First-principles data

compound & case & method & remark & minimum energy thermochemically required for the reaction at 0 K [eV] \\
\hline
electron-induced dipolar dissociation of gaseous AlH(OH)2 into H⁻ and Al(OH)2⁺ & - & B2GP-PLYP-D3(BJ)//ωB97X-D3(BJ) & not checked against measurements; a structure keeps a stray imaginary mode & 10.30 \\
gas-phase dissociative ionization e⁻ + Hf(MeCp)(NMe2)3 → Hf(MeCp)(NMe2)2⁺ + NMe2 + 2 e⁻ & - & ωB97M-V//ωB97X-D3(BJ) & not checked against measurements & 9.08 \\
the gas-phase dissociative ionization e⁻ + ScCl2(SH) → ScCl(SH) + Cl⁺ + 2 e⁻ & - & CCSD(T)//ωB97X-D3(BJ) & not checked against measurements & 18.22 \\
fragmentation of gaseous Ga(OH)2 into Ga(OH) and OH⁻ upon electron capture & - & ωB97M-V//ωB97X-D3(BJ) & not checked against measurements & 0.35 \\
the gas-phase dissociative electron attachment e⁻ + GaMeCl2 → GaMeCl + Cl⁻ & - & B2GP-PLYP-D3(BJ)//ωB97X-D3(BJ) & not checked against measurements & 0.85 \\
dissociative attachment (e + In(NH2) → NH2⁻ + In, gas phase) & - & r²SCAN-D4//ωB97X-D3(BJ) & not checked against measurements & 2.40 \\
gas-phase dissociative ionization e⁻ + NMe2 → MeN=CH2 + H⁺ + 2 e⁻ & parent molecule: dimethylaminyl radical & CCSD(T)//ωB97X-D3(BJ) & not checked against measurements & 15.00 \\
polar dissociation of an isolated InH2(PH3) molecule to InH2⁻ and PH3⁺ by electron impact & - & B2GP-PLYP-D3(BJ)//ωB97X-D3(BJ) & not checked against measurements & 8.74 \\
gas-phase dissociative ionization e⁻ + TiEtCl2 → TiEtCl + Cl⁺ + 2 e⁻ & - & PBE0-D3(BJ)//ωB97X-D3(BJ) & not checked against measurements & 17.77 \\
gas-phase DEA channel V(OH)2 + e⁻ → V(OH)⁻ + OH & - & PBE0-D3(BJ)//ωB97X-D3(BJ) & not checked against measurements & 4.43 \\
the gas-phase dissociative ionization e⁻ + Si3H8 → Si2H5 + SiH3⁺ + 2 e⁻ & - & r²SCAN-D4//ωB97X-D3(BJ) & not checked against measurements & 11.30 \\
reaction BH(NH2)(g) + e⁻ → B(NH2)⁺(g) + H(g) + 2e⁻ & - & ωB97M-V//ωB97X-D3(BJ) & not checked against measurements & 11.89 \\
electron-induced dipolar dissociation of gaseous AlH(SiH3) into H⁻ and Al(SiH3)⁺ & - & CCSD(T)//ωB97X-D3(BJ) & not checked against measurements & 8.87 \\
gas-phase dissociative electron attachment e⁻ + GaCl3(PMe3) → GaCl2(PMe3) + Cl⁻ & - & r²SCAN-D4//ωB97X-D3(BJ) & not checked against measurements & 0.85 \\
reaction RhF4(g) + e⁻ → RhF3⁺(g) + F(g) + 2e⁻ & - & B2GP-PLYP-D3(BJ)//ωB97X-D3(BJ) & not checked against measurements; a ground state's spin is unsure & 14.14 \\
electron-induced dipolar dissociation of gaseous BH3(AsH3) into H⁻ and BH2(AsH3)⁺ & - & CCSD(T)//ωB97X-D3(BJ) & not checked against measurements & 9.80 \\
gas-phase DEA channel MoH(CO)5 + e⁻ → MoH(CO)4⁻ + CO & - & ωB97M-V//ωB97X-D3(BJ) & not checked against measurements & -1.35 \\
gas-phase ion-pair formation e⁻ + SiCl2(py) → SiCl2⁻ + pyridine⁺ + e⁻ & py: pyridine & B2GP-PLYP-D3(BJ)//ωB97X-D3(BJ) & not checked against measurements & 9.04 \\
electron-induced dipolar dissociation of gaseous RuI4 into I⁻ and RuI3⁺ & - & B2GP-PLYP-D3(BJ)//ωB97X-D3(BJ) & not checked against measurements; a ground state's spin is unsure & 7.59 \\
the gas-phase dissociative electron attachment e⁻ + GaCl2(Me-amd) → GaCl(Me-amd)⁻ + Cl & Me-amd: N,N'-dimethylacetamidinato & PBE0-D3(BJ)//ωB97X-D3(BJ) & not checked against measurements & 2.75 \\
gas-phase dissociative ionization e⁻ + Ni(CO)3(SMe2) → Ni(CO)3⁺ + Me2S + 2 e⁻ & - & PBE0-D3(BJ)//ωB97X-D3(BJ) & not checked against measurements; the double hybrid and the other functionals disagree & 8.70 \\
the gas-phase dissociative electron attachment e⁻ + PFCl2 → PFCl + Cl⁻ & - & r²SCAN-D4//ωB97X-D3(BJ) & not checked against measurements & -0.12 \\
the gas-phase ion-pair formation e⁻ + Pd(PF3)2 → Pd(PF3)⁺ + PF3⁻ + e⁻ & - & ωB97M-V//ωB97X-D3(BJ) & not checked against measurements & 9.93 \\
the gas-phase dissociative ionization e⁻ + AlMe(dmae) → Al(dmae)⁺ + CH3 + 2 e⁻ & dmae: 2-dimethylaminoethoxo & PBE0-D3(BJ)//ωB97X-D3(BJ) & not checked against measurements & 8.56 \\